Calculated properties

Calculations on Cl substituting for Co at the Σ9 (221)[1-10] symmetric tilt grain boundary in fluorite CoSi2 (substituting for Co 0.6 Å from the boundary plane, one solute atom per 1.27 nm²) with DFT (r2SCAN) (remark: not checked against measurements) yield a ΔE<sub>seg</sub> from a substitutional site in bulk CoSi<sub>2</sub> (negative = attractive) of -0.13 eV.
Calculations on Ti substituting for Co at the coincidence interface of Si-terminated CoSi2(111) with β-Si3N4(0001) (solute coverage 1 atom per 0.49 nm², 4:1 coincidence cell, 0° rotation, Si<sub>3</sub>N<sub>4</sub> strained -1.2% and -1.2%) with RPBE (remark: not checked against measurements; an idealized interface, with no sites tried inside the Si3N4) yield an energy of the solute at its most stable segregation site minus that on a substitutional site in bulk CoSi<sub>2</sub> of -0.46 eV.
Calculations on Ti substituting for Co at the coincidence interface of Si-terminated CoSi2(111) with Ta-terminated WC-type TaN(0001) (Co replaced by a solute atom 1.5 Å from the interface, coverage one solute per 0.86 nm², 7 and 12 surface cells matched, relative rotation 10.9°, TaN strained -2.2% and -2.2%) with DFT (r2SCAN) (remark: not checked against measurements; an idealized interface, with no sites tried inside the TaN) yield a ΔE<sub>seg</sub> from a substitutional site in bulk CoSi<sub>2</sub> (negative = attractive) of -0.83 eV.